Simulation summary

Task: estimate the r2SCAN result for the (21-30) surface of BaPtO3 (P63mc) (ending in O over O, Ba and O, from the bulk band edges).
Answer: ionisation energy 4.93 eV

Q: What does r2SCAN give for a (001)-oriented BaGe2P2 surface (P42mc, no. 105) (top layer Ba, then 2 Ge, from the bulk band edges)?
A: The ionisation energy is 2.90 eV.

Task: estimate the HSE06 result for the (001) surface of Cs2YbCl4 (I4/mmm) (ending in Cl over Cs, from the bulk band edges) (remark: The ionisation energy lies outside the usual range, so it may be wrong).
Answer: electron affinity χ 0.67 eV

Task: estimate the HSE06 result for an Al-for-Mg substitution in Y2MgSe4 (Fd-3m, no. 227).
Answer: E(+1/0) - E_VBM 2.13 eV and E_CBM - E(+1/0) 0.04 eV